Calculated properties

Q: What does rev-vdW-DF2 give for AlH₂(acac)* on Al–Rh-terminated RhAl(110) (acac: acetylacetonate)?
A: The zero-point energy change on adsorption (ΔZPE) is 0.01 eV, the net charge of the adsorbed species by Bader analysis is 0.70 e, the work function change upon adsorption at one adsorbate per 1.01 nm² is -1.69 eV and the upper end of the adsorbate's harmonic vibrational spectrum is 3120 1/cm.